Computed values

rev-vdW-DF2//r2SCAN+rVV10 gives the removal of one surface atom as CoI3(g) on initially adsorbate-free CoSi2(111) with an outermost Si-Co-Si trilayer, bearing 3.6 adsorbed I atoms per nm² (1.10 nm² cell) (remark: not checked against measurements; an upper bound) a ΔE_rem (minimum over sites found, any ligands supplied by the surface) of 6.00 eV. rev-vdW-DF2//r2SCAN+rVV10 predicts that the removal of one surface atom as AsBr3(g) on clean GaAs(110) surface after uptake of 4.4 Br atoms/nm² (1.35 nm² cell) (remark: not checked against measurements; a rebuilt layer, which a real surface needn't reach; an upper bound) has a ΔE_rem (minimum over sites found, any ligands supplied by the surface) of 5.70 eV. rev-vdW-DF2//r2SCAN+rVV10 predicts that the removal of one surface atom as GaF3(g) on reconstructed fluorinated β-Ga2O3(010) with terminal and bridging F, after replacing 2.2 O per nm² by 2 F each (1.37 nm² cell) (remark: not checked against measurements; a rebuilt layer, which a real surface needn't reach; an upper bound) has a ΔE_rem (minimum over sites found, any ligands supplied by the surface) of 3.81 eV. RPBE//r2SCAN+rVV10 gives the removal of one surface atom as NO(g) on initially bare ZrN(100) after substitution of 7.2 N/nm² by O (0.84 nm² cell) (remark: not checked against measurements; an upper bound) a ΔE_rem (minimum over sites found, any ligands supplied by the surface) of 7.72 eV. rev-vdW-DF2//r2SCAN+rVV10 predicts that the removal of one surface atom as NF3(g) on initially bare NbN(100), after replacing 7.7 N per nm² by 3 F each (0.78 nm² cell) (remark: not checked against measurements; a rebuilt layer, which a real surface needn't reach; an upper bound; r2SCAN+rVV10's magnetism here may be an artefact; the slab may be too thin) has a ΔE_rem (minimum over sites found, any ligands supplied by the surface) of 13.72 eV. RPBE//r2SCAN+rVV10 gives the removal of one surface atom as CCl(g) on diamond (100) surface, initially bare with (2×1) symmetric dimers, with 2.0 × 10¹⁴ Cl atoms/cm² adsorbed (1.01 nm² cell) (remark: not checked against measurements; an upper bound; its electronic state is in doubt; r2SCAN+rVV10's magnetism here may be an artefact) a ΔE_rem (minimum over sites found, any ligands supplied by the surface) of 7.41 eV. HSE06//r2SCAN+rVV10 gives the removal of one surface atom as AlBr3(g) on initially bare α-Al2O3(0001), after replacing 5.1 O per nm² by 2 Br each (1.37 nm² cell) (remark: not checked against measurements; a rebuilt layer, which a real surface needn't reach; an upper bound) a ΔE_rem (minimum over sites found, any ligands supplied by the surface) of 0.31 eV. rev-vdW-DF2//r2SCAN+rVV10 predicts that the removal of one surface atom as TiF4(g) on initially bare tetragonal SrTiO3(001), TiO2-ended, after adsorbing 7.4 HF per nm² (1.21 nm² cell) (remark: not checked against measurements; a rebuilt layer, which a real surface needn't reach; an upper bound) has a ΔE_rem (minimum over sites found, any ligands supplied by the surface) of 5.05 eV.